Calculated properties

GaInO4Zn (space group P2/m), N_O–W_In, ordered cation arrangement, most stable geometry at each charge q
functional: HSE06 hybrid DFT
remark: the supercell may bias an open shell's anisotropy; not checked against measurements
(+2/+1) charge transition level above the VBM at -1.5% hydrostatic volume change: 2.430 eV
(+2/+1) charge transition level above the VBM at +1.5% hydrostatic volume change: 2.568 eV
ε(+2/+1) − E_VBM at -2% biaxial (001) strain: 2.681 eV
ε(+2/+1) − E_VBM at +2% biaxial (001) strain: 2.313 eV
CTL (+2/+1) referenced to the valence band edge at -1% strain, uniaxial loading along [100]: 2.498 eV
CTL (+2/+1) referenced to the valence band edge at +1% strain, uniaxial loading along [100]: 2.498 eV

P-doped SiGe (F-43m, 2.2×10²⁰ cm⁻³, 0.926% of Ge sites substituted), ordered alloy, neutral dopants in a periodic supercell, undoped r2SCAN lattice parameters, without SOC
functional: TASK on r2SCAN geometries
remark: the same calculation in HSE06 missed its lab check
calculated band gap change of the undoped host at the same electron concentration in a jellium background: -0.008 eV
m*_opt (undoped host + jellium, same electron concentration): 0.306 m0
unscreened plasma energy ħω_p of the undoped host at the same electron density in jellium: 0.989 eV

the reaction SiH2I2* → SiH2I* + I* on Si-terminated NbSi2(10-12)
functional: harmonic transition-state theory on rev-vdW-DF2
remark: this method missed its lab check on barriers; an adsorbate has partly split; it probably has a faster way to split
log10 of the forward rate constant in s⁻¹ at 200 °C: 12.3
log10 of the forward rate constant in s⁻¹ at 300 °C: 12.3
log10 of the forward rate constant in s⁻¹ at 400 °C: 12.3

the reaction Ti(N(CH3)2)2Cl2* → Ti(CH3NCH2)(N(CH3)2)Cl2* + H* on N/Ti-terminated TiN(100)
functional: harmonic transition-state theory on optB88-vdW//rev-vdW-DF2
remark: the same calculation in rev-vdW-DF2 missed its lab check on barriers; the barrier may be too low, as DFT didn't follow the whole path
log10 of the forward rate constant in s⁻¹ at 200 °C: -3.1
log10 of the forward rate constant in s⁻¹ at 300 °C: -0.1
log10 of the forward rate constant in s⁻¹ at 400 °C: 2.0
log10 of the reverse rate constant in s⁻¹ at 300 °C, per site at unit coverages: 6.7
reactive sticking coefficient at 300 °C (log10): 0.0

fluorine segregated at the W(001)∥TiN(001) coincidence interface, solute at an W site, 1.3 Å from the interface plane, 0.80 nm² of interface per solute atom, matching 8:9 surface unit cells, rotated 45°, TiN at -0.2% and -0.2% strain
functional: r2SCAN meta-GGA
remark: not checked against measurements; an idealized interface, with no sites tried inside the TiN; the solute relaxes over 1 Å off that site
segregation energy relative to a substitutional site in bulk W (negative = favorable segregation): -5.13 eV

amorphous 1:1:4 indium-gallium-zinc oxide, O atom (neighbours Ga at 1.89 Å (which has 4 O), Zn at 1.91 Å (4 O), In at 2.13 Å (5 O); 2.3 Å from the defect) at an O vacancy (charge +2; the missing O was bonded to 1 In, 1 Ga and 1 Zn; nearest metals In at 2.3 Å, Zn at 2.5 Å, Ga at 2.7 Å, In at 3.4 Å and In at 3.5 Å)
functional: r2SCAN with half a core hole
remark: such values missed their lab check; a learned potential made the glass
O K-edge NEXAFS onset shift referenced to the same atom without the defect: -0.18 eV
O K-edge absorption centroid shift relative to the same atom without the defect: 0.10 eV

V_O in a-Ga2O3, E_F at the CBM, referenced to ½O2
functional: HSE06 (relaxed in HSE06)
remark: a learned potential made the glass; not checked against measurements
sample-to-sample standard deviation of the sum of the lowest formation energy and the long-range migration barrier, charge state +2: 0.31 eV

amorphous Si40C44H60 (SiC:H, [H] = 42 at.%), reaction Si-H + HCl → Si-Cl + H2 of one molecule with one Si-H bond, at one 1.48 Å bond picked as typical, with the attacked Si bonded to H at 1.48, C at 1.85, C at 1.87 and C at 1.89 Å, and the leaving H to 1 Si, in the product
functional: r2SCAN+rVV10
remark: the glass is a bond-switching model
interatomic distance from the attacked Si center to the Cl of the reacting molecule: 2.11 Å